monoclinic ZnSO4·H2O (space group C2/c) / DFT (r2SCAN) / volumetric mass density: 3.36 g cm⁻³ / E_compound − E_competing phases: -27 meV/atom / E_coh per atom: 4.02 eV/atom [measured: density = 3.28 g/cm³ (288 K)]